Simulation summary

Within DFT-r2SCAN, tetragonal AlIn4Mg3 [I4/mmm, No. 139] is found to have a formation enthalpy of -0.05 eV per atom. Within DFT-r2SCAN, β-Mg3As2 [P-3m1] is found to have a formation enthalpy of -0.76 eV per atom. Experiment gives Mg3As2 (phase not stated) a formation enthalpy of -440 kJ/mol (298 K, Knudsen effusion mass spectrometry). cubic GdHO (gadolinium hydride oxide) [F-43m, No. 216] was studied in DFT-r2SCAN, where its formation enthalpy equals -2.41 eV per atom. monoclinic SnK3Se3 [P21/c, No. 14] was studied in r2SCAN+rVV10, where its formation enthalpy equals -1.18 eV per atom. Within r2SCAN+rVV10, BaPtBi [C2/m] is found to have a formation enthalpy of -0.86 eV per atom. Within DFT-r2SCAN, hexagonal La2Si [P-62m, No. 189] is found to have a formation enthalpy of -0.59 eV per atom. Within DFT-r2SCAN, tetragonal Al3ZnAg12 [P4/mmm, No. 123] is found to have a formation enthalpy of -0.02 eV per atom. Within r2SCAN+U+rVV10, monoclinic MoKCl6 [C2/c, No. 15] is found to have a formation enthalpy of -1.27 eV per atom.